Calculated properties

1. Dy₂Ge₂O₇ (P2₁/c, No. 14): r2SCAN meta-GGA (remark: 4f moments left out) net magnetic moment 0.00 μB per atom
2. CaOs2Si2 (I4/mmm): r2SCAN+rVV10 net magnetic moment 0.00 μB per atom
3. Re₃Pd (P6₃/mmc, No. 194): r2SCAN meta-GGA net magnetic moment 0.00 μB per atom
4. Sc(CN₂)F (Amm2, No. 38): HSE06 hybrid DFT net magnetic moment 0.00 μB per atom
5. TlMo₂S₄ (P3̄m1, No. 164): r2SCAN meta-GGA net magnetic moment 0.00 μB per atom
6. (NO₂F)(ClF₅) (Cmc2₁, No. 36): r2SCAN+rVV10 net magnetic moment 0.00 μB per atom
7. YHf3S6 (C2/m): r2SCAN meta-GGA net magnetic moment 0.00 μB per atom
8. Mg₃MoO₆ (R3, No. 146): r2SCAN+U net magnetic moment 0.00 μB per atom
9. CsMgCl₃ (P6₃/mmc, No. 194): r2SCAN+rVV10 net magnetic moment 0.00 μB per atom
10. NiHfS₂Br₂ (R3̄m, No. 166): HSE06+D3 net magnetic moment 0.33 μB per atom
11. Zn2HfO(PO4)2 (I4cm): r2SCAN meta-GGA net magnetic moment 0.00 μB per atom
12. Mg₂SnCl₆ (P3̄1m, No. 162): r2SCAN+rVV10 net magnetic moment 0.00 μB per atom